Computed values

1. orthorhombic Y$_4$AsSb$_3$ [Cmmm, orthorhombic]: DFT (LDA) computed E$_g$ 0.00 eV
2. orthorhombic Pt$_6$Fe$_5$Mn [Cmmm, orthorhombic]: DFT-PBEsol (remark: not the ground state) mass density 15.40 g/cc, mean nearest-neighbor separation 2.631 Å, unit-cell parameter a 3.820 Å, length of lattice vector b 11.44 Å, lattice constant c 7.424 Å, average nearest-neighbor distance at the 12-coordinate Pt site 2.675 Å
3. triclinic C$_5$H$_6$N$_2$O$_5$ [P-1, triclinic]: r2SCAN+D3(BJ) harmonic average of the effective mass of holes over crystal directions 2.183 m_0
4. rhombohedral MoTi$_3$Si$_4$C$_8$ [R3m, rhombohedral], at 1.5 GPa: optB88-vdW computed E$_g$ 0.00 eV
5. trigonal Ti$_2$Sn$_2$S$_3$Te$_5$ [P3m1, trigonal]: r2SCAN+rVV10 computed E$_g$ 0.00 eV
6. orthorhombic NiVAs [Pnma, orthorhombic], +3% uniaxial strain along [100]: DFT-r2SCAN first-shell As bond distance (max.) 2.648 Å, mean ε$_{trans}$ -0.841 %
7. monoclinic WMnSr$_2$O$_6$ [P2$_1$/c, monoclinic]: CHGNet 0.3.0 (machine-learned potential) (remark: not the ground state) bulk modulus 109 GPa
8. trigonal MgGeZnSe$_3$ [P3m1, trigonal]: DFT-r2SCAN (remark: doubtful: the gap is so narrow that the bands may be inverted) electron effective mass 0.24 m_0
9. rhombohedral Ga$_4$In$_3$SbAs$_6$ [R3m, rhombohedral], +2% biaxial strain in the (0001) plane: DFT-HSE06 computed E$_g$ 0.17 eV
10. Fe3Co2 [P-3m1], -3% biaxial strain in the (0001) plane: PET-OMat-S (machine-learned potential) energy relative to the unstrained structure 20.79 meV per atom, avg. in-plane stress (+ = tension) -8.685 GPa
11. CS2 [Cmce]: HSE06+BSE ground-state direct-exciton binding energy 2.996 eV, first bright exciton energy E$_X$ 3.355 eV
12. rhombohedral SnGe$_3$Te$_4$ [R-3m, rhombohedral]: DFT-PBEsol volume per atom 27.0 Å³/atom
13. trigonal V$_2$ErRb$_3$O$_8$ [P-3m1, trigonal]: DFT-r2SCAN (remark: not the ground state) computed E$_g$ 3.15 eV
14. cubic ReRb$_2$Cl$_6$ [Fm-3m, cubic], on the lattice of K2ReCl6: DFT-HSE06 maximum local spin moment 2.610 Bohr magnetons
15. LiAuCl2 [R-3m]: DFT-PBEsol (remark: without LO-TO splitting) highest Γ-point phonon frequency 346 cm^-1
16. triclinic C$_6$H$_4$ClN$_3$ [P-1, triclinic], at 0.5 GPa: B3PW91 computed E$_g$ 4.12 eV
17. rhombohedral MoV$_2$TiO$_6$ [R3, rhombohedral]: MACE-MPA-0 (machine-learned potential) (remark: doubtful: it relaxed to a cell whose proportions differ from the given one's by over 8%) bulk modulus 186 GPa
18. InAl3S4 [P63mc]: r2SCAN+D3(BJ) computed direct band gap 2.667 eV
19. tetragonal RuV$_7$ [I4/mmm, tetragonal], -4.5% uniaxial strain along [001]: DFT-HSE06 computed E$_g$ 0.00 eV
20. rhombohedral OsLiF$_6$ [R-3, rhombohedral]: WC total magnetic moment per atom 0.38 μB per atom
21. monoclinic Mo$_4$Ti [C2/m, monoclinic]: DFT-PBEsol computed E$_g$ 0.00 eV
22. monoclinic MoCu$_2$O$_4$ [C2/c, monoclinic]: GW (G0W0@HSE06) computed direct band gap 2.278 eV
23. B1 strontia, +3% biaxial strain in the (110) plane: DFT-r2SCAN electron effective mass 0.52 m_0; vs measured: unstrained SrO (Fm-3m): electron mass 0.77 m_e (polaron, Hall mobility)
24. MgSnSe2 [P4/nmm]: DFT-PBEsol (remark: doubtful) extinction coefficient at 589 nm 2.771
25. rhombohedral Bi$_3$Se$_4$ [R-3m, rhombohedral], -3% biaxial strain in the (0001) plane, other dimensions held: rev-vdW-DF2 computed E$_g$ 0.00 eV
26. monoclinic Cd$_2$Ge$_3$O$_8$ [C2/m, monoclinic], +2.4% uniaxial strain along [100]: DFT-PBEsol electron effective mass 0.23 m_0
27. CuAu-type copper indium sulfide: WC lowest zone-centre optic mode frequency (negative when imaginary) 63.65 cm^-1, reflectance at 589 nm 26.43 %, refractive index at 589 nm 2.825, extinction coefficient at 589 nm 0.854, refractive index at 193 nm 1.826, extinction coefficient at 193 nm 1.789; vs measured: CuInS2 (chalcopyrite, I-42d): refractive index 2.6
28. hexagonal YSiGe [P-6m2, hexagonal], P-6m2 order with 100% unlike pairs: PET-OMat-S (machine-learned potential) maximum phonon frequency at Γ (simulation cell) 272.9 cm^-1, energy relative to the ordered P6/mmm structure 16.28 meV per atom
29. B11 AuTi [P4/nmm, tetragonal], -1.5% biaxial strain in the (110) plane: DFT-PBEsol electronic DOS in a window of about ±0.2 eV centered on the Fermi energy 0.508 states/eV per atom, average band velocity magnitude at E$_F$ 4.038 10⁵ m/s, energy relative to the unstrained structure 8.439 meV per atom, avg. in-plane stress (+ = tension) -5.491 GPa
30. monoclinic NiTi$_2$ZrSi$_4$ [Pm, monoclinic]: PET-OMat-S (machine-learned potential) volume per atom 15.7 Å³/atom
31. cubic GaAl$_3$N$_4$ [Pm-3m, cubic]: SCAN strong-absorption onset (α = 10 μm⁻¹) 6.056 eV, reflectance at 589 nm 15.85 %, refractive index at 589 nm 2.323, extinction coefficient at 589 nm 0.000, refractive index at 193 nm 3.111, extinction coefficient at 193 nm 0.296
32. tetragonal Cr$_5$V$_3$ [P4/mmm, tetragonal], +1% biaxial strain in the (110) plane: SevenNet-0 (machine-learned potential) energy relative to the unstrained structure 0.322 meV per atom, avg. in-plane stress (+ = tension) 0.430 GPa